With MS0, we obtain for MnCr2TeO8 (Cmmm, No. 65) (remark: not the ground state) a largest local spin magnetic moment μ_spin of 2.877 Bohr magnetons.
With mTASK, we obtain for ScCoPtGa(110) (F-43m, No. 216) (film 8.7 angstroms in thickness) (remark: doubtful) an E_vac − EF of 3.41 eV.